Computed values

Be3MgO4 (space group I-42m, tetragonal), (100)-plane biaxial strain: -1.5%; r2SCAN+D3(BJ); calculated band gap: 6.79 eV
La3Si2N3O4 (space group Immm, orthorhombic), (001)-plane biaxial strain: +1.5%; PBE; volume: 12.2 Å³ per atom
CsRbPb2I6 (space group P4/mmm, tetragonal); PBEsol; volume: 48.9 Å³ per atom
In2O (space group Pn-3m, cubic); r2SCAN+rVV10; volume: 21.0 Å³ per atom